First-principles data

AlSmO$_{3}$ perovskite, ion: Cu, by: interstitial, directions: 1
functional: a search for hops corrected in HSE06 (with a learned potential, which alone relaxed some or all structures)
HSE06 migration barrier of interstitial Cu along the lowest-energy path: 0.79 eV